{"formula": "low-density amorphous InGaZnO4 (5.53 g/cm³)", "case": "O atom (bonded to 2 In and 1 Zn; to 2 In and 2 Zn without the defect; 3.00 Å from the defect) at interstitial H (charge -1; as H on metal; nearest metals In at 1.7 Å, Ga at 2.9 Å, In at 2.9 Å, Ga at 3.4 Å and Ga at 3.5 Å)", "xc": "r2SCAN meta-GGA", "remark": "such values missed their lab check; a learned potential made the glass; usually not the lowest form at this charge; includes a lasting rearrangement of the glass", "¹⁷O NMR quadrupolar coupling parameter C_Q [MHz]": 5.01, "EFG tensor asymmetry": 0.52}